compound; space group; method; result
Zr-V-Zn compound Zr2VZn; P4/mmm, #123; r2SCAN; "mean Bader effective charge QB of Zr 0.93 e; mean Bader effective charge QB of V -0.68 e; mean Bader effective charge QB of Zn -1.17 e"
Ca4Ru; Ibam; r²SCAN+rVV10; "mean Bader effective charge QB of Ca 0.83 e; mean Bader effective charge QB of Ru -3.33 e"